First-principles data

At the GGA-PBEsol level, InAl2N3 (P3m1, No. 156) shows a lowest zone-centre optic mode frequency (negative when imaginary) of 106.0 cm-1, a lattice thermal conductivity (κxx + κyy + κzz)/3 at 300 K of 79.37 W m-1 K-1, a κL perpendicular to c at 300 K of 98.03 W m-1 K-1, a lattice thermal conductivity κL along c at 300 K of 42.05 W m-1 K-1 and an average lattice thermal conductivity of the isotopically pure crystal at 300 K of 79.84 W m-1 K-1. According to optB88-vdW, WGe2 (I4/mmm) (+1.5% uniaxial strain along [100]) has an atomic volume of 16 Å³ per atom.